GaInO₄Zn (P2/m), (W_In–N_O) defect complex, Ga and Zn ordered in rows, charge +1, spin 1/2, on the In site with 6 O at a mean 2.19 Å and the O site with 1 Ga and 3 In at a mean 2.15 Å, about Cs symmetry, nucleus: N with 1 W at 1.80 Å, 1 Ga at 2.04 Å and 2 In at 2.37 Å, part of the defect, 1.8 Å from the atom with the most spin; r²SCAN on HSE06 geometries (remark: sensitive to the k-mesh); quadrupolar coupling constant CQ for nitrogen-14: -1.92 MHz; Voronoi spin population of the atom: -0.032 electrons
AlN, (Si_Al–B_Al) defect complex, charge 0, spin 1/2, about C1 symmetry, nucleus: N with 1 B at 1.59 Å and 3 Al at 1.90 to 1.92 Å, 1.59 Å from the atom with the most spin; r²SCAN on HSE06 geometries; quadrupolar coupling constant CQ for nitrogen-14: 1.43 MHz; Voronoi spin population of the atom: 0.045 electrons
Si2N2O (Cmc21), Co on Si's site, charge 0, spin 5/2, about C1 symmetry, nucleus: N with 2 Si at 1.71 to 1.72 Å and 1 Co at 1.84 Å, 1.84 Å from the atom with the most spin; HSE06 (remark: the sign means little, as η is near 1); quadrupolar coupling constant CQ for nitrogen-14: 0.27 MHz; asymmetry of the EFG tensor: 0.96
monoclinic HfO₂, (Nᵢ–Nb_Hf) defect complex, charge +1, spin 1/2, about C1 symmetry, nucleus: N with 1 O at 1.33 Å, 1 Nb at 2.09 Å and 2 Hf at 2.21 to 2.46 Å, part of the defect and with the most spin; DD-PBE0 on HSE06 geometries (remark: this charge is never the stable one; the sign means little, as η is near 1); quadrupolar coupling constant CQ for nitrogen-14: -4.32 MHz
β-N₄Si₃, Rhᵢ, charge +2, spin 1/2, about Ci symmetry, nucleus: N with 3 Si at 1.75 to 1.76 Å and 1 Rh at 2.49 Å, 2.49 Å from the atom with the most spin, mean of 2 alike; r²SCAN on HSE06 geometries; quadrupolar coupling constant CQ for nitrogen-14: -1.22 MHz; Voronoi spin population of the atom: 0.103 electrons
wurtzite GaN (P63mc), Ca on Ga's site next to interstitial H, charge +1, spin 1/2, about C1 symmetry, nucleus: N with 3 Ga at 1.96 to 1.98 Å and 1 Ca at 2.28 Å, with the most spin; r²SCAN on HSE06 geometries; quadrupolar coupling constant CQ for nitrogen-14: 1.88 MHz; Voronoi spin population of the atom: 0.531 electrons
ordered Hf₀.₅Zr₀.₅O₂ (Pc), (N_O–La_Zr) defect complex, polar orthorhombic phase, Hf and Zr in alternate (001) planes, charge +1, spin 1/2, on the O site with 2 Hf and 2 Zr at a mean 2.19 Å, about C1 symmetry, nucleus: N with 1 O at 1.35 Å, 1 Hf at 2.14 Å, 1 Zr at 2.17 Å and 1 La at 2.67 Å, part of the defect and with the most spin; r²SCAN on HSE06 geometries; quadrupolar coupling constant CQ for nitrogen-14: -6.09 MHz; Voronoi spin population of the atom: 0.653 electrons
cubic diamond (C), (S_C–N_C) defect complex, charge 0, spin 1/2, about Cs symmetry, nucleus: N with 3 C at 1.44 to 1.45 Å, part of the defect, 2.13 Å from the atom with the most spin; r²SCAN on HSE06 geometries (remark: this charge is never the stable one); quadrupolar coupling constant CQ for nitrogen-14: -8.46 MHz; Voronoi spin population of the atom: 0.015 electrons